DFT results

Crystal, Symmetry, Theory, Average volume per atom [Å^3/atom]
CaNd3Te4, Cmmm, DFT (r2SCAN), 32